DFT results

## hexagonal-phase La₂O₃(0001) hydroxylated to 10.0 OH groups/nm², bis(ethylcyclopentadienyl)ruthenium adsorbed on a full inhibitor layer of aniline (bound by aniline + OH* → C6H6N* + H2O; 3.3 per nm²), less one molecule per cell,, 1.20 nm² cell
r2SCAN+rVV10 results
remark: the slab has a lower form; the surface has many forms, and lower ones may exist
d(H_ads–La_surf), shortest: 3.35 Å
vertical position of the precursor's Ru atom relative to the topmost non-hydrogen atom of the unperturbed layer, positive above: 0.3 Å
q_Bader of the adsorbed molecule: -0.01 e